First-principles data

Si$_2$N$_2$O (disilicon dinitride oxide) (Cmc2$_1$, No. 36), H–B defect pair (H$_{i}$–B$_{Si}$), charge -1, spin 1/2, about C1 symmetry, nucleus: Si with 1 O at 1.63 Å and 3 N at 1.72 to 1.73 Å, 2.84 Å from the atom with the most spin
functional: PBEsol on HSE06 geometries
remark: this charge is never the stable one; the isotropic part lacks core polarization
isotropic hyperfine constant a(²⁹Si): -1.60 MHz
anisotropic ²⁹Si hyperfine constant b (A∥ = a + 2b): -0.54 MHz

β-trisilicon tetranitride, N monovacancy (V$_{N}$), charge 0, spin 1/2, on the N site with 3 Si at a mean 1.73 Å, about Cs symmetry, nucleus: Si with 3 N at 1.75 to 1.77 Å, 2.99 Å from the atom with the most spin
functional: r²SCAN on HSE06 geometries
remark: the isotropic part lacks core polarization
isotropic hyperfine constant a(²⁹Si): -80.9 MHz
anisotropic ²⁹Si hyperfine constant b (A∥ = a + 2b): -10.1 MHz

4H-carborundum, O–N defect pair (O$_{C}$–N$_{C}$), 4H polytype, charge 0, spin 1/2, on the hexagonal site of C and the quasi-cubic site of C, about Cs symmetry, nucleus: Si with 2 C at 1.87 Å and 1 Si at 2.47 Å, with the most spin
functional: DD-PBE0 on HSE06 geometries
remark: this charge is never the stable one; the isotropic part lacks core polarization
isotropic hyperfine constant a(²⁹Si): -642 MHz
anisotropic ²⁹Si hyperfine constant b (A∥ = a + 2b): -57.0 MHz

Si (elemental silicon), substitutional Pd atom (Pd$_{Si}$), charge +1, spin 1/2, about C3v symmetry, nucleus: Si with 4 Si at 2.35 to 2.36 Å, 3.76 Å from the atom with the most spin, mean of 3 alike
functional: PBEsol on HSE06 geometries
remark: the isotropic part lacks core polarization
isotropic hyperfine constant a(²⁹Si): -19.3 MHz
anisotropic ²⁹Si hyperfine constant b (A∥ = a + 2b): -4.08 MHz

zincblende SiGe, vacancy–B defect pair (V$_{Si}$–B$_{Ge}$), an ordered alloy, charge 0, spin 1/2, about Cs symmetry, nucleus: Si with 4 Ge at 2.40 to 2.41 Å, 6.08 Å from the atom with the most spin, mean of 2 alike
functional: hybrid DFT (HSE06)
remark: the isotropic part lacks core polarization
isotropic hyperfine constant a(²⁹Si): -12.5 MHz
anisotropic ²⁹Si hyperfine constant b (A∥ = a + 2b): -2.51 MHz

alpha-quartz SiO2 (P3221), Al on Si's site next to Ge on Si's site, charge 0, spin 1/2, about C1 symmetry, nucleus: Si with 4 O at 1.60 to 1.62 Å, 3.89 Å from the atom with the most spin
functional: r²SCAN on HSE06 geometries
remark: HSE06, which gave the structure, may spread the hole too far; the isotropic part lacks core polarization
isotropic hyperfine constant a(²⁹Si): 11.1 MHz
anisotropic ²⁹Si hyperfine constant b (A∥ = a + 2b): -0.64 MHz